DFT results

Calculations on Nb4Ta2CN5 (C2/m) with PET-OMAD-S (machine-learned potential) yield a formation energy of -1.23 eV/atom. With WC, we obtain for the (010) surface of Au3Cu2In (Cmmm) (19.4 Å film) a computed band gap of 0.00 eV. With rVV10, we obtain for a sheet of Ta2BSe2 (R-3m) (2 layers) a work function of 5.30 eV. With r2SCAN, we obtain for a Fe substitutional on Al in Al2MgO4 spinel (Fd-3m) (1 in 16) a computed widest gap near the Fermi level of 1.859 eV and a computed gap between filled and empty levels of 1.859 eV.